First-principles data

crystal	system	theory	remark	energy from the valence band maximum to the vacuum level (average of both surfaces) [eV]	electron affinity referenced to the mean vacuum level of the two surfaces [eV]	calculated band gap (counting any surface states) [eV]
vacuum-separated HfO2 (001) slab containing 6 cation planes and constructed from the tetragonal structure (space group P42/nmc)	indexed with a = 3.6 Å, b = 3.6 Å, c = 5.2 Å, 1 × (O → 2 F) per 25 Å² surface cell on each side	one-shot HSE06 on r²SCAN+rVV10 orbitals and geometries	not checked against measurements; the film left that phase as it relaxed, and what it became depends on the search; the k-mesh can miss a band edge	9.07	2.80	6.27